At the r2SCAN+SOC level, Nb3W5 (space group P4/mmm) shows a D(E) averaged from about 0.2 eV below to about 0.2 eV above EF of 0.461 states/eV per atom. According to PBEsol+D3(BJ)+SOC, InTeS (space group Cmcm) (pressure: 3 GPa) (remark: doubtful: the result may owe much to the strain of another method's geometry) has a D(E) averaged from about 0.2 eV below to about 0.2 eV above EF of 0.228 states/eV per atom. According to BLYP, SrAuZn2Ga (space group I4mm) has a D(E) averaged from about 0.2 eV below to about 0.2 eV above EF of 0.491 states/eV per atom. According to MS2, InAl2BSb4 (space group P3m1) has a D(E) averaged from about 0.2 eV below to about 0.2 eV above EF of 0.069 states/eV per atom. According to GGA-PBEsol, ScAgCuCd (space group F-43m) has a D(E) averaged from about 0.2 eV below to about 0.2 eV above EF of 0.614 states/eV per atom, an avg. Fermi velocity vF of 5.135 10⁵ m/s, a shear modulus (VRH average) of 32.60 GPa, a modulus of elasticity (Hill average) of 88.36 GPa, an elastic stiffness c11 of 118.6 GPa and an elastic stiffness c12 of 93.31 GPa. According to GGA-PBEsol, δ-AuSn (space group P63/mmc) has a D(E) averaged from about 0.2 eV below to about 0.2 eV above EF of 0.328 states/eV per atom, an avg. Fermi velocity vF of 11.51 10⁵ m/s, a free-carrier plasma energy averaged over all directions of 7.385 eV, an ωp (basal plane) of 7.612 eV, a Drude ħω_p (c-axis component) of 6.909 eV and a ⟨ρλ⟩ (orientational average) of 10.83 10⁻¹⁶ Ω m². According to GGA-PBEsol, VCrIr3Mn3 (space group P-6m2) has a D(E) averaged from about 0.2 eV below to about 0.2 eV above EF of 1.297 states/eV per atom. At the GGA-PBEsol level, IrCuAl2 (space group Cmme) shows a D(E) averaged from about 0.2 eV below to about 0.2 eV above EF of 0.083 states/eV per atom. According to r2SCAN meta-GGA, Ta4AlW5 (space group P4/mmm) (+0.5% biaxial strain in the (001) plane) has a D(E) averaged from about 0.2 eV below to about 0.2 eV above EF of 0.667 states/eV per atom, an energy relative to the unstrained structure of 0.865 meV per atom and an average in-plane stress (σxx + σyy)/2 (tensile > 0) of 1.956 GPa. At the SOGGA11 level, WMo5 (space group C2/m) (remark: doubtful: the average over energy may be far from the value at the Fermi level itself, and can even change the other way) shows a D(E) averaged from about 0.2 eV below to about 0.2 eV above EF of 0.610 states/eV per atom. At the DFT-LDA level, WPdPt (space group Cmcm) shows a D(E) averaged from about 0.2 eV below to about 0.2 eV above EF of 0.608 states/eV per atom. According to DFT-LDA, HfTiNiSi3 (space group Amm2) has a D(E) averaged from about 0.2 eV below to about 0.2 eV above EF of 0.716 states/eV per atom. According to r2SCAN+SOC, Au2In2BiSb (space group P-4m2) has a D(E) averaged from about 0.2 eV below to about 0.2 eV above EF of 0.364 states/eV per atom. At the GGA-PBEsol level, A15 V3Ir (space group Pm-3n) ((111) biaxial strain, ε = +1.2%) shows a D(E) averaged from about 0.2 eV below to about 0.2 eV above EF of 0.668 states/eV per atom, an energy relative to the unstrained structure of 4.875 meV per atom and an average in-plane stress (σxx + σyy)/2 (tensile > 0) of 4.858 GPa. According to rVV10, HfTi2Te6 (space group P-31m) ((0001) biaxial strain, ε = -1%) has a D(E) averaged from about 0.2 eV below to about 0.2 eV above EF of 0.500 states/eV per atom, an energy relative to the unstrained structure of 1.668 meV per atom and an average in-plane stress (σxx + σyy)/2 (tensile > 0) of -0.836 GPa. At the HSE06 hybrid DFT level, VTi2SiC4 (space group P3m1) (uniaxial [11-20] strain of -0.5%) shows a D(E) averaged from about 0.2 eV below to about 0.2 eV above EF of 0.198 states/eV per atom, an energy relative to the unstrained structure of 0.247 meV per atom and a uniaxial stress σ (positive in tension) of -1.330 GPa. At the MS1 level, MgLa2 (space group Cmcm) (-0.5% biaxial strain in the (001) plane) shows a D(E) averaged from about 0.2 eV below to about 0.2 eV above EF of 1.101 states/eV per atom. At the HSE06 hybrid DFT level, MgNi2Al (space group P4/mmm) shows a D(E) averaged from about 0.2 eV below to about 0.2 eV above EF of 0.254 states/eV per atom and an avg. Fermi velocity vF of 10.25 10⁵ m/s. According to HSE06 hybrid DFT, PdPtNi2GeSi (space group P4mm) (-2.4% uniaxial strain along [110]) has a D(E) averaged from about 0.2 eV below to about 0.2 eV above EF of 0.120 states/eV per atom, an energy relative to the unstrained structure of 6.397 meV per atom and a uniaxial stress σ (positive in tension) of -6.751 GPa. According to r2SCAN+D3(BJ), ZrVS4 (space group Cm) (constrained to the ZrMoS4 lattice) has a D(E) averaged from about 0.2 eV below to about 0.2 eV above EF of 0.322 states/eV per atom, a spin polarization ratio near the Fermi energy of 69.14 % and a maximum atom-resolved spin moment of 1.045 μ_B. At the r2SCAN meta-GGA level, Hf2ZrVN4 (space group P4mm) (remark: not the ground state) shows a D(E) averaged from about 0.2 eV below to about 0.2 eV above EF of 0.293 states/eV per atom and a spin polarization ratio near the Fermi energy of 24.15 %. At the SCAN level, PtPd2 (space group P-3m1) (+3% biaxial (0001) strain at constant perpendicular cell length) shows a D(E) averaged from about 0.2 eV below to about 0.2 eV above EF of 1.914 states/eV per atom, an avg. Fermi velocity vF of 2.986 10⁵ m/s, an energy relative to the unstrained structure of 39.54 meV per atom and an average in-plane stress (σxx + σyy)/2 (tensile > 0) of 12.69 GPa. According to HSE06 hybrid DFT, ZrGa2 (space group Cmcm) has a D(E) averaged from about 0.2 eV below to about 0.2 eV above EF of 0.491 states/eV per atom. At the r2SCAN+rVV10 level, Mo4ZnInC2 (space group P-6m2) shows a D(E) averaged from about 0.2 eV below to about 0.2 eV above EF of 0.513 states/eV per atom. According to LAK, La2Y2Sn2O (space group I4/mmm) has a D(E) averaged from about 0.2 eV below to about 0.2 eV above EF of 1.004 states/eV per atom. According to HISS, NbCoGa2 (space group P4/mmm) has a D(E) averaged from about 0.2 eV below to about 0.2 eV above EF of 0.333 states/eV per atom, a spin polarization ratio near the Fermi energy of -46.81 % and a maximum atom-resolved spin moment of 1.464 μ_B. According to vdW-DF-cx, Co2SnGe2 (space group P-3m1) has a D(E) averaged from about 0.2 eV below to about 0.2 eV above EF of 0.583 states/eV per atom. At the r2SCAN meta-GGA level, ReB2 (rhenium diboride) (space group R-3m) ((10-10) biaxial strain, ε = -0.8%) shows a D(E) averaged from about 0.2 eV below to about 0.2 eV above EF of 0.260 states/eV per atom, an energy relative to the unstrained structure of 2.662 meV per atom and an average in-plane stress (σxx + σyy)/2 (tensile > 0) of -6.072 GPa. According to r2SCAN meta-GGA, Pd2Cu2InSn (space group I4mm) has a D(E) averaged from about 0.2 eV below to about 0.2 eV above EF of 0.384 states/eV per atom. According to optB86b-vdW, Ti2W2C3 (space group C2/m) has a D(E) averaged from about 0.2 eV below to about 0.2 eV above EF of 0.352 states/eV per atom. At the PBEsol+SOC level, LiRu2Si (space group Fm-3m) (on the lattice of LiCo2Si) shows a D(E) averaged from about 0.2 eV below to about 0.2 eV above EF of 0.727 states/eV per atom. At the r2SCAN meta-GGA level, SnPb4Ge5 (space group R3m) shows a D(E) averaged from about 0.2 eV below to about 0.2 eV above EF of 0.120 states/eV per atom.